[r²SCAN+rVV10//rev-vdW-DF2] the reaction cyclo[CCHCHCH(O)CHCH]* → cyclo[CCCHCH(O)CHCH]* + H* on Mo(110) (remark: not checked against measurements): reaction energy with each species adsorbed separately = -0.67 eV
[rev-vdW-DF2] splitting of surface-bound PO into adsorbed oxygen and phosphorus atoms on Al-terminated Al3Ta(110) (remark: not checked against measurements): reaction energy with each species adsorbed separately = -1.47 eV
[r2SCAN] beta-N4Si3, O_i-O_i associate, charge -2, C1 symmetry, atom: the defect's N, with 1 N and 2 Si as neighbours (remark: the defect has a further local mode, which wasn't calculated): on-site force constant along the stiffest axis (all other atoms fixed) = 49.1 eV/Å², on-site force constant along the intermediate principal axis (all other atoms fixed) = 31.1 eV/Å², self-force constant along the softest principal axis with the rest of the lattice frozen = 10.2 eV/Å²
[LAK on r²SCAN geometries] a-Ga-Zn-O (cation ratio Ga:Zn = 2:1), H atom (neighbours Zn at 1.74 Å (which has 4 O), Zn at 1.79 Å (3 O), Zn at 2.07 Å (4 O); nearest O at 2.46 and 2.54 Å) at interstitial H (charge 0; as H on metal; nearest metals Zn at 1.7 Å, Zn at 1.8 Å, Zn at 2.1 Å, Ga at 3.3 Å and Ga at 3.5 Å) (remark: a learned potential made the glass; this form is never the stable one in HSE06): site-projected s spin magnetisation (PAW sphere) = 0.110 electrons